{"formula": "TaTiPt2", "sg": "#123", "xc": "PBEsol+DMFT", "largest lasting moment of a d shell in the paramagnet [μB]": 0.284, "largest instantaneous moment of a d shell [μB]": 1.613, "mass enhancement of the quasiparticles": 1.141}
{"formula": "Cd4SSe2Te", "sg": "#115", "xc": "HSE06", "volume [Å³ per atom]": 29.6}
{"formula": "brookite TiO2", "sg": "Pbca", "case": "+3.6% shear strain between [001] and [100]", "xc": "optPBE-vdW", "calculated smallest direct gap [eV]": 2.287, "measured": "unstrained TiO2 (brookite, Pbca): band gap = 3.0 eV"}
{"formula": "C10H20MgO12", "sg": "P-1", "case": "at 1.5 GPa", "xc": "HLE17", "hole mass (harmonic mean over directions) [m_e]": 5.118}